- Ba2FeNbO6 (P4/mmm), spins alternating (110) planes: HSE03 net magnetic moment μ 0.00 μB per atom
- rutile F2Mn: PBEsol+U net magnetic moment μ 0.00 μB per atom
- CaCoO6Si2 pyroxene, -2% uniaxial strain along [010]: PBEsol+U net magnetic moment μ 0.30 μB per atom
- Co (Fm-3m): r2SCAN meta-GGA net magnetic moment μ 1.84 μB per atom [observed: saturation moment per atom = 1.7 μB (fcc, bulk phase value)]
- GdO3PdRb (C2/m): PBE+U net magnetic moment μ 1.17 μB per atom
- Co2GeNi2Si (P-6m2), on the lattice of Pd2Ni2GeSi: DFT (PBE) net magnetic moment μ 0.35 μB per atom
- HfN4VZr2 (Pmm2), +1.2% uniaxial strain along [010]: DFT (PBE) net magnetic moment μ 0.18 μB per atom
- Li3CuF6 (R-3): LDA+U net magnetic moment μ 0.20 μB per atom